With LC-ωPBE-D3(BJ)/SMD//B3LYP-D4 with no outer waters, we obtain for the aqueous conversion of [Mo(OH)5(H2O)]⁻ (distorted octahedral, triplet) to [MoO(OH)3(H2O)]⁻ (trigonal bipyramidal, singlet) (mass-balanced with liquid-phase water) (remark: not checked against measurements) a standard Gibbs energy change at 25 °C of 22.4 kJ/mol.

With RPBE on r2SCAN geometries, we obtain for Ge migration by the vacancy mechanism in TaSi2 [P6222] (on Si's site, paired with a vacancy of Si, rich limits set by the pure elements or spontaneous vacancies, ignoring other compounds) (remark: the same calculation in r2SCAN missed its lab check; diffusion in real samples may be far faster) an activation energy of diffusion with equilibrium vacancies (Ta-rich) of 1.81 eV and an activation energy of diffusion with equilibrium vacancies (Si-rich) of 2.48 eV.

Calculations on NO on Al-terminated theta-CuAl2(001) (simulation cell of 1.46 nm² in the surface plane) with optB88-vdW//rev-vdW-DF2 (remark: not checked against measurements; the surface itself rearranges) yield a mean adsorption energy per adsorbate (negative if bound) (5.5 per nm²) of -4.16 eV and a mean adsorption energy per adsorbate (negative if bound) (6.8 per nm²) of -4.02 eV.

Calculations on the splitting of a free GeO2 molecule into neutral GeO and O fragments with B2GP-PLYP-D3(BJ)//ωB97X-D3(BJ) (remark: not checked against measurements) yield a bond dissociation energy at 0 K of 2.95 eV.

Calculations on a P substitutional on Ga (P_Ga) in rhombohedral IGZO [R3m] (ordered host, defect charge +2, carrier scattering of phonons omitted, direction-averaged) with HSE06 (partly with r2SCAN force constants) + T-matrix and Boltzmann transport (remark: the same calculation in r2SCAN missed its lab check on dopants that give free carriers; the defect's scattering is probably a little low; the real, disordered material conducts heat much less well) yield a threshold defect concentration (lowering the lattice thermal conductivity at 300 K by 10%) of 5.3e+19 cm⁻³.

Calculations on a K substitutional on Si (K_Si) in 4H-carborundum (lattice site of multiplicity 2 and Wyckoff letter a, bonded to 4 C, bond lengths averaging 1.88 Å) with DFT-HSE06 (remark: the host's gap may be too narrow) yield a transition level above valence band (-2/-3) of 2.44 eV and a transition level below conduction band (-2/-3) of 0.70 eV.

Calculations on the reaction Ru(tmm)(CO)3 → C7H5O3Ru* + H* (by C-H scission; Ru(tmm)(CO)3 = tricarbonyl(trimethylenemethane)ruthenium) at a full inhibitor layer of ethanol (bound by EtOH → C2H5O* + ½ H2; 5.4 per nm²) on pristine Co(0001) (surface cell area 1.47 nm², p = 10 Pa) with transition-state theory on optB88-vdW//r2SCAN+rVV10 (remark: not checked against measurements; an unconfirmed saddle; the inhibitors move aside, over an unknown barrier; with estimated vibrations) yield a Arrhenius activation energy of the reaction from the adsorbed state (250 °C) of 1.49 eV, a log10 of the rate constant of the reaction from the adsorbed state in s⁻¹ (250 °C) of -2.1, a log10 of the reverse rate constant in s⁻¹ (250 °C) of 11.0 and a log10 of the reaction probability per collision (250 °C) of -16.1.

With rev-vdW-DF2, we obtain for the acetylacetonate-loss step Al(C5H7O2)I2* → AlI2* + C5H7O2* on RhAl(110) (mixed Al/Rh termination) (acac: acetylacetonate) (remark: this method puts whole depositions too far uphill; an adsorbate has partly split; a pose with a barely broken bond is lower) a reaction energy (each species adsorbed separately) of 1.62 eV.

Calculations on a Ga atom (bonded to 4 O; 3.29 Å from the defect) at interstitial H (charge +1; as a hydroxyl; nearest metals In at 2.6 Å, In at 2.7 Å, In at 2.8 Å, In at 2.9 Å and In at 3.0 Å) in In-Ga-O in the amorphous phase (In:Ga at. ratio 3:1) with HSE06 on r2SCAN geometries (remark: such values missed their lab check; a learned potential made the glass; includes a lasting rearrangement of the glass; the sign means little, as η is near 1) yield a quadrupole coupling C_Q of ⁷¹Ga of 20.7 MHz.

Calculations on carbon diffusion in bulk face-centered cubic rhodium with RPBE (remark: the same calculation in r2SCAN missed its lab check) yield an energy of the substitutional C above the most stable state of C there of 1.27 eV and an energy of the interstitial C above the most stable state of C there of 0.00 eV.

With r2SCAN on HSE06 geometries, we obtain for a N substitutional on O (N_O) in monoclinic zirconium(IV) oxide [P21/c] (charge +2, spin 1/2, on the O site with 3 Zr at a mean 2.09 Å, about C1 symmetry, nucleus: O with 1 N at 1.38 Å and 3 Zr at 2.29 to 2.30 Å, 1.38 Å from the atom with the most spin) (remark: in a test radical the isotropic part was over 25% off the all-electron value) an isotropic ¹⁷O hyperfine coupling a of -24.3 MHz and an axial ¹⁷O hyperfine coupling b (A∥ = a + 2b) of -22.7 MHz.

Calculations on an In atom (bonded to 6 O; 2.54 Å from the defect) at interstitial H (charge +1; as a hydroxyl; nearest metals In at 2.5 Å, In at 2.8 Å, In at 2.9 Å, In at 3.1 Å and In at 3.1 Å) in a-InGaZnO (In:Ga:Zn = 3:1:1) with LAK on r2SCAN geometries (remark: such values missed their lab check, which had only other elements; a learned potential made the glass) yield a quadrupole coupling C_Q of ¹¹⁵In of 193 MHz.